Computed values

The etch step (*Ge)2(*SiH)SiH + F2(g) → (*Ge)2SiHF + *SiHF (F2 breaking the Si-Si dimer bond; Ge in place of two of the site's Si neighbours) on Si(100)-(2×1) passivated with one H per dimer atom (two per dimer) (1.18 nm² slab cell) was studied in r2SCAN+rVV10, where its zero-point correction to the reaction energy (from the separated reactants to the product) equals 0.09 eV.
The reaction Si-O + HF → Si-F + H-O of one molecule with one Si-O bond in amorphous-phase Al2SiO5 (at one 1.58 Å bond chosen for a low-energy saddle point, where the Si under attack has 4 O neighbours and the leaving O has 1 Si and 1 Al, its other bond lying at 142° to this one) was studied in r2SCAN+rVV10 (remark: a learned potential made the glass; other bonds change too; the attacked bond doesn't fully break), where its zero-point correction to the reaction energy (from the free gas and the empty glass) equals 0.07 eV.